* aminated monoclinic HfO2(001), with 3.8 bridging NH2 and 3.8 bridging OH per nm², surface Hf atom (bonded to 5 O and N, and to O of the adsorbate; 1.2 Å below the adsorbate-free surface's top heavy atom; one of 2 alike) beside reacted acetylacetone (enol) (split into C5H7O2 (on Hf) and H (on N)), coverage 0.95 per nm²: r2SCAN on r2SCAN+rVV10 geometries (remark: the surface is metastable, as it has a lower form; other products may be lower) Q$_{Bader}$ of Hf (ground state) 2.63 e, Bader atomic charge q(Hf) in the core-hole final state, hole charge counted 2.78 e, range of initial-state Hf 4f7/2 core-level shifts among like atoms (max − min) 0.22 eV